DFT-r2SCAN predicts that a neutral N vacancy (next to 2 Mg and 4 Zr) in MgZr4N5 (I4/m) (30-atom cell) has a density of states within about 0.4 eV of the Fermi energy of 0.236 states/eV per atom.
DFT-r2SCAN predicts that a neutral Pd antisite on the Fe site in Fe2Pd5Au (Pbam, #55) (32-atom simulation cell) has a density of states within about 0.4 eV of the Fermi energy of 0.704 states/eV per atom, a spin polarization near the Fermi level of -47.08 %, a total spin moment m_s of the cell of 30.25 μ_B and a maximum spin magnetic moment on a single atom of 3.507 μ_B.
OFR2 predicts that a W atom occupying a Nb lattice site in NbIr3 (Pm-3m, #221) (substitution level 1/8) has a density of states within about 0.4 eV of the Fermi energy of 0.398 states/eV per atom.
TM gives the neutral Al self-interstitial in Hf2AlN (R-3m, #166) (28-atom simulation cell) a density of states within about 0.4 eV of the Fermi energy of 0.432 states/eV per atom.
AM05 gives L12 TiRh3 a density of states within about 0.4 eV of the Fermi energy of 0.901 states/eV per atom.
DFT-PBEsol predicts that a neutral Pd vacancy in Cs2PdAuO4 (Amm2, #38) (32-atom simulation cell) has a density of states within about 0.4 eV of the Fermi energy of 0.676 states/eV per atom.
DFT-HSE06 predicts that a Cu atom occupying a Ru lattice site in RuNi3Al4 (Cmmm, #65) (substitution level 1/4) has a density of states within about 0.4 eV of the Fermi energy of 0.306 states/eV per atom.
rVV10 gives a neutral W vacancy (site 3 of 3) in W3VS7Te (P3m1) (36-atom cell) a density of states within about 0.4 eV of the Fermi energy of 0.251 states/eV per atom, a spin polarization near the Fermi level of -17.97 %, a total spin moment m_s of the cell of 2.513 μ_B and a maximum spin magnetic moment on a single atom of 0.664 μ_B.